formula; space group; method; remark; energy of mixing from Ba2CdAs2 and Ba2SnAs2 in the Cmc21 structure [meV/atom]
monoclinic SnCdBa₄As₄; Cm, #8; WC; doubtful: it includes the strain energy of another functional's geometry; 40.87